DFT results

NaO2Cl (space group C2/c, no. 15), (110) face, d_slab = 12.9 Å by DFT (r2SCAN) -> electron affinity 2.10 eV
Sr2ZnO2I2, nanosheet by MS-PBEl -> electron affinity 3.36 eV
HgZn2Te3 (space group Imm2), (010) surface, 19.7 Å film by DFT (r2SCAN) -> electron affinity 3.98 eV
LaNiO6I (space group P312, no. 149), (11-20) face, d_slab = 10.4 Å by SOGGA -> electron affinity 5.18 eV
Sc6TeO12 (space group R-3), (10-11) surface, 11.8 Å film by r2SCAN+D3(BJ)-ATM -> electron affinity 2.91 eV
MgZn2Te3 (space group I-4m2), (100) surface, 4.4 Å film by WC -> electron affinity 3.28 eV
Sr2Cu2HfSe5 (space group C2/m, no. 12), (010) face, d_slab = 8.0 Å by rev-vdW-DF2 -> electron affinity 3.45 eV
Co2V2O7 (space group C2/m, no. 12), (010) face, d_slab = 8.5 Å by DFT (r2SCAN) (remark: doubtful: the cell isn't fully relaxed) -> electron affinity 5.01 eV
HfSeTe (space group Cm, no. 8), nanosheet, 1-layer by vdW-DF-cx -> electron affinity 4.88 eV
BeZn3Se4 (space group R3m), (11-20) surface, 5.8 Å film by DFT (PBEsol) -> electron affinity 3.90 eV
YbCoO3 (space group Pnma, no. 62), (001) face, d_slab = 10.0 Å by hybrid DFT (HSE06) (remark: 4f levels left out) -> electron affinity 3.97 eV
MnSe2O5 (space group C2/c, no. 15), (001) face, d_slab = 10.2 Å by HISS -> electron affinity 2.42 eV
SrS3 (space group Aea2, no. 41), (100) face, d_slab = 6.7 Å by hybrid DFT (HSE06) -> electron affinity 3.06 eV
Tl2GeF6 (space group Fm-3m), (110) surface, 12.0 Å film by DFT (r2SCAN) -> electron affinity 2.81 eV
RbFeO6I (space group P312, no. 149), (11-20) face, d_slab = 10.1 Å by DFT (r2SCAN) -> electron affinity 6.02 eV
RbICl (space group P-1), (100) surface, 4.6 Å film by hybrid DFT (HSE06) -> electron affinity 3.12 eV